Computed values

crystal; space group; case; method; remark; result
NbW2Mo4; Fmmm; (110) surface, 6.4 Å film; r2SCAN+SOC; -; density of states N(E) averaged over approximately EF ± 0.2 eV 0.850 states/eV per atom
MgSn2; R32; In_Mg, 1-in-8 replacement; LDA; doubtful: it includes the strain energy of another functional's geometry; ΔE_sub 0.11 eV
(001)-oriented Rb2MoO2S2 surface; C2/c; 8.4 Å thick film; r2SCAN+SOC; -; VBM depth below vacuum 5.93 eV
BiB2O4F; P32; -; SevenNet-l3i5+D3(BJ) (machine-learned potential); -; heat of formation -2.27 eV/atom